| Crystal | Space group | System | Method | Result |
|---|---|---|---|---|
| Pb2TeI2 | P-3m1 | carriers: electrons | PBEsol, with HSE06's band energies | percentage of n-type resistivity due to acoustic-phonon scattering, rounded to the nearest 5% 0.0 %; m*_DOS (electrons, HSE06 bands) 0.36 m0 |
| A-type lanthanum oxide | - | carriers: both | PBEsol, with HSE06's band energies | percentage of n-type resistivity due to acoustic-phonon scattering, rounded to the nearest 5% 0.0 %; m*_DOS (electrons, HSE06 bands) 1.90 m0; mobility of holes along the most favourable axis, computed using full matrix elements 6 cm² V⁻¹ s⁻¹; μ_h ⊥ c (tetragonal, trigonal or hexagonal) 2 cm² V⁻¹ s⁻¹; c-axis hole mobility (tetragonal, trigonal or hexagonal crystal) 6 cm² V⁻¹ s⁻¹; hole mobility weighted by the density-of-states effective mass to the power 3/2 91 cm² V⁻¹ s⁻¹ |
| β-gallium selenide | No. 194 | carriers: electrons | PBEsol, with HSE06's band energies | percentage of n-type resistivity due to acoustic-phonon scattering, rounded to the nearest 5% 10 %; m*_DOS (electrons, HSE06 bands) 0.26 m0 |
| Ag₂ZnTeI₂ | No. 156 | carriers: electrons | PBEsol, with HSE06's band energies | percentage of n-type resistivity due to acoustic-phonon scattering, rounded to the nearest 5% 0.0 %; m*_DOS (electrons, HSE06 bands) 0.16 m0 |